Simulation summary

r²SCAN gives the (22̄1) face of Hf₃Ni₇ (space group P1̄) (spin polarization neglected) a surface energy σ of 2.46 J m⁻².
r²SCAN gives the (130) face of NdCoSi₂ (space group Cmcm) (spin polarization neglected) a surface energy σ of 1.53 J m⁻².